Calculated properties

gaseous SiF2BrI (name: bromodifluoroiodosilane) was studied in ωB97X-D3(BJ), where its F-Si-I angle equals 110 degrees.